phenol adsorbed on bare Co(0001), non-dissociative adsorption, θ = 1.19 nm⁻² | rev-vdW-DF2 | shortest bond from adsorbate C to surface Co 2.01 angstrom
benzene adsorbed on bare CoSi2(111), ending in a Si-Co-Si trilayer, non-dissociative adsorption, θ = 0.91 nm⁻² | rev-vdW-DF2 | shortest bond from adsorbate C to surface Co 2.16 angstrom
CH3CHCHC(CH3)O adsorbed on the Co/Si-terminated CoSi(100) surface | rev-vdW-DF2 | shortest C–Co bond length between adsorbate and surface 2.05 angstrom | shortest O–Si bond length between adsorbate and surface 1.79 angstrom | largest C-C bond length inside the adsorbate 1.51 angstrom | intra-adsorbate C–O bond length 1.33 angstrom
Co(EtCp)2 adsorbed on Al/Co-terminated CoAl(110) precovered with 1.9 CH3CH(CH2)CH3 per nm², in-plane cell area 1.6 nm² | rev-vdW-DF2 (remark: the program warned about an electronic state) | shortest C–Co bond length between adsorbate and surface 2.09 angstrom | shortest C–Al bond length between adsorbate and surface 2.38 angstrom | shortest H–Co bond length between adsorbate and surface 1.69 angstrom | largest C-C bond length inside the adsorbate 1.53 angstrom | maximum Co–C bond distance in the adsorbate 2.31 angstrom | intra-adsorbate C–H bond length 1.19 angstrom